When a zinc atom occupying a gallium lattice site next to an arsenic vacancy defect (ZnGa–VAs) in CuAu-I ordered GaInAs2 (+2 charge state, (001) monolayer superlattice of In and Ga planes approximating the largely random alloy) is calculated with r²SCAN, the Bader charge of As (mean over 4 atoms 4.4 Å from the defect's centre) is -0.68 e, the Bader charge of In (mean over 2 atoms 5.0 Å from the defect's centre) is 0.70 e, the Bader charge of Ga (one atom 5.0 Å from the defect's centre) is 0.68 e and the Bader charge of As (mean over 2 atoms 5.7 Å from the defect's centre) is -0.68 e.